{"compound": "Hg5CdS2Te4", "space_group": "P3m1", "method": "r²SCAN+rVV10", "calculated E_gap [eV]": 0.0}
{"compound": "Y4Te5Se3", "space_group": "Fmm2", "method": "HSE06", "calculated E_gap [eV]": 0.0}